Calculated properties

* InAl4P5 (No. 82): r2SCAN+rVV10 total magnetic moment per atom 0.00 μB/atom
* 2H-niobium(IV) selenide: r2SCAN+D4 (remark: the magnetic order is undecided) total magnetic moment per atom 0.29 μB/atom
* HgF (I4/mmm): optB86b-vdW total magnetic moment per atom 0.00 μB/atom
* sodium hexafluorostannate(IV) (No. 87): r2SCAN+rVV10 total magnetic moment per atom 0.00 μB/atom
* Cs2LiBiO4 (No. 82): r²SCAN total magnetic moment per atom 0.00 μB/atom
* CaZnSi2 (Cmcm): r²SCAN total magnetic moment per atom 0.00 μB/atom
* Pb2OSe (No. 11): r2SCAN+rVV10 total magnetic moment per atom 0.00 μB/atom
* La4As3Te (Cmmm): r²SCAN total magnetic moment per atom 0.00 μB/atom
* Ac2BeSnO6 (No. 148): r²SCAN total magnetic moment per atom 0.00 μB/atom
* PdP4S5 (No. 61): r2SCAN+rVV10 total magnetic moment per atom 0.00 μB/atom
* ZrNb2ON4 (No. 63): r²SCAN total magnetic moment per atom 0.00 μB/atom
* KSrTaO4 (No. 129): r²SCAN total magnetic moment per atom 0.00 μB/atom
* Cs2LiCoF6 (No. 164): r2SCAN+U total magnetic moment per atom 0.00 μB/atom
* Sr2C7P (No. 2): r2SCAN+rVV10 total magnetic moment per atom 0.00 μB/atom
* calcium thiosilicate (No. 62): GGA-PBEsol total magnetic moment per atom 0.00 μB/atom
* Sr2Cu2Ga (No. 164): r²SCAN total magnetic moment per atom 0.00 μB/atom
* K4HCl2 (No. 166): GGA-PBE total magnetic moment per atom 0.00 μB/atom
* NaInSi2As4 (No. 82): r2SCAN+rVV10 total magnetic moment per atom 0.00 μB/atom
* K2NaInP2 (Ibam): r2SCAN+rVV10 total magnetic moment per atom 0.00 μB/atom
* bismuth(III) bromide (No. 148): HSE06+D3 total magnetic moment per atom 0.00 μB/atom
* BiTh3O2N2 (No. 115): r²SCAN total magnetic moment per atom 0.00 μB/atom
* ilmenite-type NiMnO3 (R-3): r2SCAN+rVV10 total magnetic moment per atom 0.20 μB/atom [measured: saturation moment per atom = 0.088 μB (298 K, room temperature, not ground state)]
* LiGaH4 (I41): r²SCAN total magnetic moment per atom 0.00 μB/atom
* ZrSF2 (C2/m): r2SCAN+rVV10 total magnetic moment per atom 0.00 μB/atom
* barium tritelluride (No. 63): r2SCAN+rVV10 total magnetic moment per atom 0.00 μB/atom
* Ra2Rh5B4 (Fmmm): GGA-PBE total magnetic moment per atom 0.00 μB/atom
* Ba3Sc2WO9 (No. 164): r2SCAN+rVV10 total magnetic moment per atom 0.00 μB/atom
* BaSb2Te2S2 (No. 2): r²SCAN total magnetic moment per atom 0.00 μB/atom
* ThZn4 (I4/mmm): r²SCAN total magnetic moment per atom 0.00 μB/atom
* CaIn6Sn (No. 71): r²SCAN total magnetic moment per atom 0.00 μB/atom
* MgTiB4 (No. 191): r²SCAN total magnetic moment per atom 0.00 μB/atom
* Rb4TiO4 (I-4): r²SCAN total magnetic moment per atom 0.00 μB/atom